DFT results

At the DFT-r2SCAN level, ordered Sn0.25Si0.25Ge0.5 [Pmm2] (remark: without LO-TO splitting) shows a highest optical phonon frequency at Γ of 367 cm-1.

At the DFT-r2SCAN level, MgCdInBi [Pmmm] (remark: without LO-TO splitting) shows a highest optical phonon frequency at Γ of 169 cm-1.

According to revPBE0, AlNbO4 [Pnc2] (+2.4% axial strain in the [100] direction) has a volume of 10 Å³ per atom.

According to DFT-r2SCAN, 2H-YCuO2 [P6_3/mmc] (-1.6% isotropic strain within the (10-10) plane) has a lowest zone-centre optic mode frequency (negative when imaginary) of 29.75 cm-1, a directionally averaged lattice thermal conductivity κ_L at 300 K of 17.18 W/m·K, an in-plane (⊥ c) lattice thermal conductivity at 300 K of 16.51 W/m·K, a κ_L,c(300 K) of 18.53 W/m·K and an average κ_L at 300 K (isotopically pure) of 17.42 W/m·K.

According to SevenNet-l3i5 (machine-learned potential), TiGeSi2O8 [Immm] has a transverse wave speed c_T in a polycrystalline solid of 5.540 km s⁻¹ and a θ_D from elastic constants of 878.4 K.

At the optB86b-vdW level, Be2SnSiP4 [I-4] (+2% biaxial strain in the (001) plane) shows a volume of 19 Å³ per atom.

At the DFT-HSE06 level, Cd3SnS2Te2 [P3m1] (external pressure of 6 GPa) shows a computed E_g (direct) of 1.048 eV.

According to DFT-HSE06, ordered InP0.25As0.25Sb0.5 [Cm] has an E_f of -0.2 eV/atom.